Simulation summary

Task: estimate the RPBE//rev-vdW-DF2 result for the reaction AlH2(EtCp)* → AlH(EtCp)* + H* on Al/Co-terminated CoAl(110) (remark: an adsorbate's ring lies on the surface, and has nearly left its metal).
Answer: forward activation barrier from the adsorbed reactant 0.05 eV

Q: What does r2SCAN+rVV10 give for the reaction N(surface) + H2O(g) + 1/2 H2(g) → O(surface) + NH3(g) on initially bare NbN(100), after replacing 5.2 N per nm² by O (0.78 nm² cell) (remark: not checked against measurements; the slab may be too thin)?
A: The cumulative average reaction energy up to this coverage, starting from zero is -0.48 eV and the average reaction energy from 2.6 per nm² to this coverage is -0.61 eV.

Task: estimate the ωB97M-V/C-PCM//B3LYP-D4 result for the breaking of the silicon-silicon bond in Si(OH)3-SiH(SiH3)2 (a molecular model of silicon) by HF under aqueous conditions (3 further explicit waters, etchant at 1 mol/L, associative path) (remark: this method missed its lab check).
Answer: ΔG‡ at 25 °C (maximum rise in G from the reactants or any prior minimum) 72.1 kJ mol⁻¹ and per-bond log10 TST rate (rate in s⁻¹) for 1 M etchant at T = 25 °C 0.2

Q: What does r²SCAN give for h-BN-like bulk ZnO (layers kept flat) with 4.17% of the cations replaced by Na and 2.08% of the O atoms removed for charge compensation (stress-free, one quasi-random Zn46Na2O47 cell) (remark: not checked against measurements)?
A: The lattice parameter a is 3.439 Å and the lattice parameter c is 4.453 Å.

Task: estimate the r2SCAN-D4//ωB97X-D3(BJ) result for gaseous PH2(hmds) (name: (bis(trimethylsilyl)amino)phosphine) (remark: not checked against measurements).
Answer: IE_v 8.27 eV and adiabatic IE 7.25 eV

Task: estimate the PBEsol ΔSCF on r2SCAN geometries result for O on N's site next to Si on B's site in h-BN in P63/mmc (at the measured lattice, charge 0, atom: Si with 2 N at 1.75 Å and 1 O at 1.91 Å, part of the defect) (remark: such values missed their lab check; the frozen core may make Si's shifts 10 to 20% too large).
Answer: Si 2p core-level binding energy shift relative to substitutional Si on the B site in charge state +1 -2.38 eV

Q: What does HSE06-D3(BJ)//r2SCAN+rVV10 give for the ligand transfer F* + SnCl4 → Cl* + SnFCl3, which hands Cl to a top Mg atom (originally bonded to 5 F) on (110) facet of MgF2 (1.58 nm² cell) (remark: r2SCAN+rVV10 missed its lab check on barriers; a higher saddle may lie on the way; a lower path may exist; the product has a lower form; the saddle may be that of another motion)?
A: The highest overall barrier between any state and a later state, with the desorption step counted is 2.77 eV.

Q: What does PBEsol on HSE06 geometries give for a substitutional palladium impurity at the titanium site in rutile TiO2 (charge +1, spin 1/2, about C1 symmetry, nucleus: Ti with 6 O at 1.80 to 2.16 Å, 2.16 Å from the atom with the most spin) (remark: hardly checked against measurements for such a metal; a lower, rearranged state exists)?
A: The ⁴⁷Ti Fermi contact term a_iso is 1.57 MHz and the ⁴⁷Ti anisotropic hyperfine coupling b (A∥ = a + 2b) is -0.09 MHz.

Task: estimate the LC-ωPBE-D3(BJ)/SMD//B3LYP-D4 result for the aqueous cleavage of the Ge-S bond of Ge(OH)3-SGeH3 (a cluster model of sulfur-passivated germanium) by HF (3 further explicit waters, etchant at 1 mol/L, associative path) (remark: this method missed its lab check; no saddle was found, so a constrained structure stands in for it).
Answer: relative Gibbs energy of TS3 (Ge-S scission, 25 °C, separated reactants = 0) 62.9 kJ mol⁻¹

Q: What does HSE06 (partly with r2SCAN force constants) + T-matrix and Boltzmann transport give for a substitutional selenium impurity at the oxygen site in α-Al2O3 in R-3c (charge +4, Se relaxed off the site, like an interstitial beside a vacancy, no free-carrier scattering, 1e20 defects/cm³, averaged over directions) (remark: the same calculation in r2SCAN missed its lab check on dopants that give free carriers; the defect's scattering is probably a little low)?
A: The lattice thermal conductivity κL at room temperature for a boundary mean free path of 20 nm is 8.65 W/(m K), the lattice thermal conductivity κL at room temperature for a boundary mean free path of 100 nm is 12.4 W/(m K) and the lattice thermal conductivity κL at room temperature for a boundary mean free path of 1000 nm is 17.7 W/(m K).

Task: estimate the ωB97M-V/C-PCM//B3LYP-D4 result for the breaking of the silicon-silicon bond in Si(SiH3)F2-SiH3 (a molecular model of silicon) by the F⁻ ion in water (1 further explicit water, etchant at 1 mol/L, associative path) (remark: this method missed its lab check; with so few waters the separated reactants lie too high, so the etchant seems too reactive).
Answer: ΔG of the reactant complex vs. separated reactants (25 °C) 30.2 kJ mol⁻¹, relative Gibbs energy of intermediate 1 (adduct, 25 °C, separated reactants = 0) -56.0 kJ mol⁻¹, Gibbs free energy of the second intermediate (bond cleaved, new group on the central atom) relative to the separated reactants at 25 °C 2.1 kJ mol⁻¹ and ΔG of the product complex vs. separated reactants (25 °C) -172.4 kJ mol⁻¹

Task: estimate the r²SCAN result for an O atom (bonded to 2 In and 2 Ga; 3.96 Å from the defect) at interstitial H (charge -1; as a hydroxyl; nearest metals Ga at 2.3 Å, Zn at 2.4 Å, Zn at 2.7 Å, In at 2.8 Å and Ga at 2.8 Å) in non-crystalline In–Ga–Zn oxide with [In]:[Ga]:[Zn] = 1:3:2 (remark: such values missed their lab check; a learned potential made the glass; metals trap two of the electrons, and in HSE06 such forms are almost never as stable as charge +1; includes a lasting rearrangement of the glass).
Answer: ¹⁷O C_Q 3.48 MHz and asymmetry parameter of the nuclear quadrupole interaction 0.57

Task: estimate the r2SCAN+rVV10 result for a free-standing (101) film of 6 cation layers cut from tetragonal (P42/nmc) Hf0.5Zr0.5O2 (indexed on a 3.6 × 3.6 × 5.2 Å cell, Hf and Zr in alternate planes, with 2 H2O taken up on each face, doped with 2 La for Hf and 1 O vacancy per 45 Å² cell, dopants in the middle layers) (remark: not checked against measurements; the doped film is only metastable).
Answer: dopant solution energy (source: hexagonal La2O3, sink: monoclinic HfO2) -0.014 eV per La

Q: What does transition-state theory on RPBE-D3(0) on r2SCAN+rVV10 geometries give for one Cl atom on free-standing 1H-MoS2 monolayer doped with one O on an upper-face S site (remark: not checked against measurements; bonds of the sheet break open; new bonds form within the sheet; the atom probably desorbs more easily than it passes; rough, by a factor of ten or more; no tunnelling)?
A: The log10(k / s⁻¹) for passage through the sheet from the landing site on approach from above, 25 °C is -115.0 and the log10(k / s⁻¹) for passage through the sheet from the landing site on approach from above, 400 °C is -44.7.

Q: What does r²SCAN give for C on O's site next to Sn on Hf's site in monoclinic HfO2 in P21/c (on the O site with 4 Hf neighbours at a mean 2.20 Å, net spin 1 μB at charge -1 and 0 μB at charge -2) (remark: one charge is never the lowest (negative U); the host also self-traps holes; such values missed their lab check)?
A: The emission bandwidth at 0 K for hole capture by a center of charge -2 is 0.48 eV.

Task: estimate the optB88-vdW//rev-vdW-DF2 result for the reaction AlH3(N(CH3)3)* → AlH2(N(CH3)3)* + H* on Al-terminated Al3Ta(110) precovered with 8.6 CH3O per nm² (1.4 nm² cell) (remark: the same calculation in rev-vdW-DF2 missed its lab check on clean surfaces' barriers; the layer has a lower arrangement that the search missed; the surface itself rearranges; the layer rearranges into a higher form than its reference, and a lower one may exist; only an estimate, as no saddle converged; it binds differently on the clean surface; the clean surface's value is doubtful).
Answer: ΔΔE_TS (covered − clean, each vs. gas phase) 1.32 eV

Task: estimate the rev-vdW-DF2 result for the band of the rock of CH3 bonded to N (the 3rd highest in wavenumber of 3 such; 4 modes per cell) at the reacting site after the step O-H* + HfCp(NMe2)3 → O-Hf(C5H5)(NMe2)2* + HNMe2 on α-cristobalite SiO2(101) with a single-silanol density of 4.9 nm⁻² (1.6 nm² cell) (remark: such values missed their lab check in r2SCAN+rVV10; the product may have lower forms).
Answer: harmonic vibrational frequency (intensity-weighted average) 1050 cm⁻¹

Task: estimate the r²SCAN result for cleavage fracture on (10-10) planes in InN in P6_3mc (wurtzite structure) (remark: this method missed its lab check; leaves out plastic flow and lattice trapping).
Answer: lowest mode-I Griffith critical stress intensity KG among all crack-front directions 0.69 MPa m^0.5 and Griffith fracture toughness K_Ic (max. over crack front orientations) 0.70 MPa m^0.5

Task: estimate the GGA-PBEsol result for an isolated Mo adatom on strained Au(111) (in-plane εxx = εyy = −1.5%) (remark: the same calculation in r2SCAN+rVV10 missed its lab check on metal adatoms; the adatom is metastable, as it's lower once it enters or rearranges the surface).
Answer: adsorption energy referenced to the isolated gas-phase atom (negative if bound) -2.828 eV

Q: What does rev-vdW-DF2 give for SiH2Cl2 adsorbed on Cl-precovered (9.1 nm⁻²) Si-terminated NbSi2(10-12) (1.53 nm² cell) (remark: the surface itself rearranges; the layer rearranges into a lower form than its reference; an adsorbed state may be short-lived; it may split as it lands; the layer has a lower arrangement that the search missed; the search may have missed a lower arrangement of the layer; may include a further rebuilding of the surface)?
A: The total net Bader charge summed over the adsorbate atoms is 0.01 e, the work-function difference between the surface with and without the adsorbate is -0.14 eV and the largest harmonic frequency of the adsorbed species is 2222 cm⁻¹.

Q: What does RPBE on r2SCAN geometries give for osmium hopping between interstitial positions in Ni2Si in Pnma (axes b < a < c) (remark: not checked against measurements)?
A: The activation energy for migration in the [010] direction is 1.74 eV and the highest saddle-point energy along the Os diffusion path relative to bulk Os is 5.12 eV.

Q: What does HSE give for F on O's site next to Sn on Zn's site in wurtzite ZnO in P63mc (in its lowest form at each charge) (remark: not checked against measurements)?
A: The lowest eigenvalue of the elastic dipole tensor in charge state +1, with the Fermi level at the VBM (positive for lattice expansion) is 8.8 eV, the median eigenvalue of Pij for q = +1 and EF = Ev (positive = lattice expansion) is 10.6 eV and the highest principal component of the elastic dipole tensor, P_max (charge state +1, Fermi level at the valence band maximum, positive for expansion of the host) is 14.3 eV.

Task: estimate the HSE result for a substitutional rhenium impurity at the gallium site in monoclinic Ga2O3 (on the Ga site with 6 O neighbours at a mean 2.00 Å, net spin 1 μB at charge +3 and 2 μB at charge +2).
Answer: (3+/2+) charge transition level above the VBM 1.10 eV and (3+/2+) charge transition level below the CBM 3.10 eV

Task: estimate the r²SCAN result for ZnTe (F-43m) with Ga on 3.12% of the Zn sites (5.6×10²⁰ cm⁻³) (periodic array of neutral dopants, at the undoped r2SCAN+rVV10 lattice, no spin-orbit coupling) (remark: not checked against measurements; its carriers are neither clearly free nor bound).
Answer: magnetic moment per dopant atom 0.95 μB, site-projected magnetic moment of Ga 0.24 μB and local magnetic moment on the neighbors of Ga 0.38 μB